Computed values

Formula; Symmetry; Method; Result
BaCaPtSi3; #69; DFT-r2SCAN; "Drude plasma energy ħΩ_p 2.93 eV; root mean square (RMS) electron velocity on the Fermi surface 4.43 ×10⁵ m/s; ρ0λ product 27.0 ×10⁻¹⁶ Ω m²; ωp,min 1.65 eV; ωp,max 3.41 eV; ρλ along the most favorable axis 20.4 ×10⁻¹⁶ Ω m²"
SrFeCoP2; #119; DFT-r2SCAN; "Drude plasma energy ħΩ_p 3.41 eV; root mean square (RMS) electron velocity on the Fermi surface 4.50 ×10⁵ m/s; ρ0λ product 20.6 ×10⁻¹⁶ Ω m²; ωp,min 2.17 eV; ωp,max 3.88 eV; ρλ along the most favorable axis 16.1 ×10⁻¹⁶ Ω m²"
ZrTiPd6; P4/mmm; DFT-r2SCAN; "Drude plasma energy ħΩ_p 2.35 eV; root mean square (RMS) electron velocity on the Fermi surface 3.84 ×10⁵ m/s; ρ0λ product 42.0 ×10⁻¹⁶ Ω m²; ωp,min 2.01 eV; ωp,max 2.51 eV; ρλ along the most favorable axis 35.1 ×10⁻¹⁶ Ω m²"
Fe2Sn3; #116; DFT-r2SCAN; "Drude plasma energy ħΩ_p 0.52 eV; root mean square (RMS) electron velocity on the Fermi surface 1.76 ×10⁵ m/s; ρ0λ product 340 ×10⁻¹⁶ Ω m²; ωp,min 0.46 eV; ωp,max 0.55 eV; ρλ along the most favorable axis 319 ×10⁻¹⁶ Ω m²"
MgGa3; #25; DFT-r2SCAN; "Drude plasma energy ħΩ_p 9.65 eV; root mean square (RMS) electron velocity on the Fermi surface 13.1 ×10⁵ m/s; ρ0λ product 7.34 ×10⁻¹⁶ Ω m²; ωp,min 8.58 eV; ωp,max 10.27 eV; ρλ along the most favorable axis 6.56 ×10⁻¹⁶ Ω m²"
V2RuRh3; #10; DFT-r2SCAN; "Drude plasma energy ħΩ_p 4.32 eV; root mean square (RMS) electron velocity on the Fermi surface 3.61 ×10⁵ m/s; ρ0λ product 10.4 ×10⁻¹⁶ Ω m²; ωp,min 2.94 eV; ωp,max 5.10 eV; ρλ along the most favorable axis 7.61 ×10⁻¹⁶ Ω m²"
Fe2Ru4GaAl; P4/mmm; DFT-r2SCAN; "Drude plasma energy ħΩ_p 3.76 eV; root mean square (RMS) electron velocity on the Fermi surface 3.28 ×10⁵ m/s; ρ0λ product 12.9 ×10⁻¹⁶ Ω m²; ωp,min 3.52 eV; ωp,max 3.87 eV; ρλ along the most favorable axis 12.3 ×10⁻¹⁶ Ω m²"
Sc6InSn; #123; DFT-r2SCAN; "Drude plasma energy ħΩ_p 2.74 eV; root mean square (RMS) electron velocity on the Fermi surface 3.10 ×10⁵ m/s; ρ0λ product 22.1 ×10⁻¹⁶ Ω m²; ωp,min 2.59 eV; ωp,max 2.81 eV; ρλ along the most favorable axis 20.9 ×10⁻¹⁶ Ω m²"
CaYAu4; Amm2; DFT-r2SCAN; "Drude plasma energy ħΩ_p 4.49 eV; root mean square (RMS) electron velocity on the Fermi surface 5.74 ×10⁵ m/s; ρ0λ product 15.5 ×10⁻¹⁶ Ω m²; ωp,min 4.06 eV; ωp,max 4.89 eV; ρλ along the most favorable axis 11.6 ×10⁻¹⁶ Ω m²"
ScCoPtGa; #216; DFT-r2SCAN; "Drude plasma energy ħΩ_p 4.18 eV; root mean square (RMS) electron velocity on the Fermi surface 6.25 ×10⁵ m/s; ρ0λ product 17.9 ×10⁻¹⁶ Ω m²"
SrSi6; Cmcm; DFT-r2SCAN; "Drude plasma energy ħΩ_p 4.53 eV; root mean square (RMS) electron velocity on the Fermi surface 7.76 ×10⁵ m/s; ρ0λ product 20.6 ×10⁻¹⁶ Ω m²; ωp,min 2.16 eV; ωp,max 7.10 eV; ρλ along the most favorable axis 9.22 ×10⁻¹⁶ Ω m²"
Y11Ir4Zn9; #65; DFT-r2SCAN; "Drude plasma energy ħΩ_p 2.61 eV; root mean square (RMS) electron velocity on the Fermi surface 3.27 ×10⁵ m/s; ρ0λ product 26.2 ×10⁻¹⁶ Ω m²; ωp,min 1.54 eV; ωp,max 3.86 eV; ρλ along the most favorable axis 13.4 ×10⁻¹⁶ Ω m²"
Ba2PtSb3; #69; r2SCAN+rVV10; "Drude plasma energy ħΩ_p 2.65 eV; root mean square (RMS) electron velocity on the Fermi surface 4.41 ×10⁵ m/s; ρ0λ product 35.1 ×10⁻¹⁶ Ω m²; ωp,min 1.19 eV; ωp,max 3.86 eV; ρλ along the most favorable axis 19.4 ×10⁻¹⁶ Ω m²"
MoCrRuPt; #47; DFT-r2SCAN; "Drude plasma energy ħΩ_p 5.86 eV; root mean square (RMS) electron velocity on the Fermi surface 5.11 ×10⁵ m/s; ρ0λ product 8.17 ×10⁻¹⁶ Ω m²; ωp,min 5.49 eV; ωp,max 6.27 eV; ρλ along the most favorable axis 7.60 ×10⁻¹⁶ Ω m²"
LaRu; #62; DFT-r2SCAN; "Drude plasma energy ħΩ_p 1.66 eV; root mean square (RMS) electron velocity on the Fermi surface 2.36 ×10⁵ m/s; ρ0λ product 45.1 ×10⁻¹⁶ Ω m²; ωp,min 1.41 eV; ωp,max 1.80 eV; ρλ along the most favorable axis 36.1 ×10⁻¹⁶ Ω m²"
Mn3O5; #2; r2SCAN+U; "Drude plasma energy ħΩ_p 1.39 eV; root mean square (RMS) electron velocity on the Fermi surface 1.76 ×10⁵ m/s; ρ0λ product 48.3 ×10⁻¹⁶ Ω m²; ωp,min 1.16 eV; ωp,max 1.63 eV; ρλ along the most favorable axis 34.9 ×10⁻¹⁶ Ω m²"